First-principles data

Crystal & System & Functional & Remark & Result \\
\hline
NH$_2$/NH-terminated amorphous Si$_3$N$_4$ (4.3 NH$_2$/nm², 4.3 NH/nm²) & reaction N-H* + benzaldehyde → N-(benzaldehyde·H)*, in-plane cell area 1.16 nm², pressure of the gas 10 Pa & transition-state theory on r²SCAN+rVV10 & this method missed its lab check on sticking probabilities; its edge-sharing tetrahedra may be unusually reactive; one patch of a glass that a learned potential made; the product can fall back, so it assumes a further step that takes 1 s; the slab has a lower form & common logarithm of the net per-site reaction rate in s⁻¹ at 150 °C, competition from other reactions ignored -6.1; common logarithm of the net per-site reaction rate in s⁻¹ at 250 °C, competition from other reactions ignored -6.5; common logarithm of the net per-site reaction rate in s⁻¹ at 350 °C, competition from other reactions ignored -7.8; common logarithm of the net per-site reaction rate in s⁻¹ at 450 °C, competition from other reactions ignored -8.8 \\
amorphous SiO2 with 4.1 OH per nm² & reaction O-H* + MoCl5 → O-MoCl4* + HCl at a full inhibitor layer of (3-aminopropyl)triethoxysilane (bound by APTES + H* → SiC7H18NO2* + C2H6O; 1.4 per nm²), 1.45 nm² cell, gas at 10 Pa & transition-state theory on r²SCAN+rVV10 & not checked against measurements; an unconfirmed saddle; one patch of a glass that a learned potential made; the separated products may be too high; the slab has a lower form; with estimated vibrations & common logarithm of the net per-site reaction rate in s⁻¹ at 250 °C, competition from other reactions ignored -2.6; common logarithm of the net per-site reaction rate in s⁻¹ at 400 °C, competition from other reactions ignored -2.4; common logarithm of the net per-site reaction rate in s⁻¹ at 550 °C, competition from other reactions ignored -2.2 \\